Simulation summary

compound & case & theory & remark & electronic energy of reaction [eV] & Gibbs reaction energy at 200 °C, all gases at 1 bar each [eV] & Gibbs reaction energy at 300 °C, all gases at 1 bar each [eV] & Gibbs reaction energy at 400 °C, all gases at 1 bar each [eV] \\
\hline
reaction 1.321 TaSi2(s) + TaBr5(g) → 0.4643 Ta5Si3(s) + 5/4 SiBr4(g) & - & rev-vdW-DF2 & this method missed its lab check, putting depositions too far uphill & 0.05 & -0.07 & -0.09 & -0.11 \\
reaction 2 TaI5(g) + 11 Al(CH3)3(g) → Ta2Al(s) + 10 Al(CH3)2I(g) + 13 CH3(g) & - & optB88-vdW//rev-vdW-DF2 & this method missed its lab check, putting depositions too far uphill & 18.70 & 10.70 & 9.26 & 7.83 \\
the reaction SiH3N(CH3)2(g) → 1/4 Si3N4(s) + 1/4 SiC(s) + H2(g) + 7/4 CH4(g) & - & RPBE//rev-vdW-DF2 & not checked against measurements & -2.63 & -3.50 & -3.66 & -3.82 \\
reaction 1/2 IrSi(s) + Ir(C2H4)2Cp(g) → 1/2 Ir3Si(s) + 23/4 C(s) + 13/4 CH4(g) & - & r2SCAN+rVV10//rev-vdW-DF2 & this method missed its lab check, putting depositions too far uphill & -5.34 & -6.64 & -6.89 & -7.12 \\
reaction Pt(CH3)3Cp(g) + SiH4(g) → PtSi(s) + CpH(g) + 3/2 C2H4(g) + 3 H2(g) & - & rev-vdW-DF2 & this method missed its lab check, putting depositions too far uphill & -1.31 & -3.64 & -4.05 & -4.47 \\
reaction Ir(cod)Cp(g) + 26 HCOOH(g) → Ir(s) + 39 CO(g) + 43/2 H2(g) + 13 H2O(g) & cod: 1,5-cyclooctadiene & rev-vdW-DF2 & this method missed its lab check, putting depositions too far uphill & 41.82 & 3.50 & -3.12 & -9.75 \\
reaction Rh(acac)(CO)2(g) + 1/2 [Al(N(CH3)2)3]2(g) → RhAl(s) + CH3CCC(CH3)O(g) + 1/2 HN(CH3)2(g) + 5/2 CH3NCH2(g) + 2 CO(g) + 1/2 H2(g) + H2O(g) & acac: acetylacetonate & RPBE//rev-vdW-DF2 & this method missed its lab check, putting depositions too far uphill & 4.16 & -1.08 & -2.06 & -3.03 \\
reaction Ru(CH2CHCHCH2)(PhEt)(g) + 16 CH3CH(CH3)OH(g) → Ru(s) + 16 CH3C(CH3)O(g) + 12 CH4(g) & PhEt: ethylbenzene & rev-vdW-DF2 & this method missed its lab check, putting depositions too far uphill & -1.33 & -11.93 & -13.81 & -15.67 \\
the reaction MoI4(g) + 4/3 SiH3CH3(g) → Mo(s) + 4/3 SiI3CH3(g) + 2 H2(g) & - & RPBE//rev-vdW-DF2 & this method missed its lab check, putting depositions too far uphill & -1.42 & -1.79 & -1.85 & -1.92 \\
reaction [RuCl2(CO)3]2(g) + 13 SiH2Cl2(g) → Ru2Si3(s) + 10 SiHCl3(g) + 6 CO(g) + 8 H2(g) & - & optB88-vdW//rev-vdW-DF2 & this method missed its lab check, putting depositions too far uphill & -0.15 & -6.40 & -7.55 & -8.70 \\
reaction RuCp2(g) + 1/2 [Al(N(CH3)2)3]2(g) → RuAl(s) + 2 CpH(g) + 3 CH3NCH2(g) + 1/2 H2(g) & - & RPBE//rev-vdW-DF2 & this method missed its lab check, putting depositions too far uphill & 2.66 & -1.06 & -1.75 & -2.43 \\
the reaction NbF5(g) + 13/4 SiH2Cl2(g) → NbSi2(s) + 5/4 SiF4(g) + 13/2 HCl(g) & - & RPBE//rev-vdW-DF2 & this method missed its lab check, putting depositions too far uphill & 1.89 & 0.04 & -0.33 & -0.70 \\
reaction 3 Al(CH3CH(CH2)CH3)3(g) + Sc(N(CH3)2)3(g) → Al3Sc(s) + 9/2 CH3CH(CH3)CH3(g) + 9/2 CH3C(CH2)CH3(g) + 3 CH3NCH2(g) + 3/2 H2(g) & - & optB88-vdW//rev-vdW-DF2 & this method missed its lab check, putting depositions too far uphill & 3.19 & -4.07 & -5.43 & -6.78 \\
reaction 7 NiSi2(s) + Ni(CH2CHCH2)2(g) → 8 NiSi(s) + 6 SiC(s) + 5 H2(g) & - & optB88-vdW//rev-vdW-DF2 & this method missed its lab check, putting depositions too far uphill & -6.10 & -8.66 & -8.99 & -9.33 \\
the reaction 2 Ni(EtCp)2(g) + 1/2 Si2Cl6(g) + 7/2 H2(g) → Ni2Si(s) + 4 EtCpH(g) + 3 HCl(g) & EtCpH: 1-ethylcyclopentadiene & RPBE//rev-vdW-DF2 & this method missed its lab check, putting depositions too far uphill & -1.77 & -2.49 & -2.69 & -2.88 \\
overall reaction RhF$_6$(g) + 3 HCHO(g) → Rh(s) + 3 CO(g) + 6 HF(g) & - & rev-vdW-DF2 & this method missed its lab check, putting depositions too far uphill & -6.05 & -9.55 & -10.25 & -10.95 \\